4H-SiC, Mg_{i} defect, 4H polytype, charge +2, no free-carrier scattering, 1e20 defects/cm³ | r2SCAN + T-matrix and Boltzmann transport (remark: this method missed its lab check on dopants that give free carriers; the defect's scattering is probably a little low) | ⟨τ_ph-def⁻¹⟩ at 2 THz 0.11 ns⁻¹ | ⟨τ_ph-def⁻¹⟩ at 3 THz 0.58 ns⁻¹ | ⟨τ_ph-def⁻¹⟩ at 4 THz 2.0 ns⁻¹ | ⟨τ_ph-def⁻¹⟩ at 6 THz 14 ns⁻¹ | ⟨τ_ph-def⁻¹⟩ at 8 THz 110 ns⁻¹ | ⟨τ_ph-def⁻¹⟩ at 12 THz 160 ns⁻¹